Computed values

cobalt telluride CoTe₃ (P2₁/c) | r2SCAN+rVV10 | shear modulus: 42 GPa | Young modulus: 103 GPa
Ba4Cu3O7 (P42/mmc) | r2SCAN+U | shear modulus: 41 GPa | Young modulus: 106 GPa
intermetallic Sr₂IrGa (Amm2) | DFT (r2SCAN) | shear modulus: 21 GPa | Young modulus: 54 GPa
BaSn30MoSe32 (P1) | r2SCAN+rVV10 | shear modulus: 19 GPa | Young modulus: 46 GPa
magnesium titanium selenide Mg₂Ti₃Se₈ (P2₁3) | DFT (r2SCAN) | shear modulus: 21 GPa | Young modulus: 55 GPa
indium aluminum nitride InAl₄N₅ (P2₁) | DFT (r2SCAN) | shear modulus: 114 GPa | Young modulus: 287 GPa
strontium bismuth iodide Sr₃BiI₃ (Pm3̄m) | r2SCAN+rVV10 | shear modulus: 16 GPa | Young modulus: 40 GPa
FeGe₁₆Si₆O₄₈P (P1) | DFT (r2SCAN) | shear modulus: 30 GPa | Young modulus: 72 GPa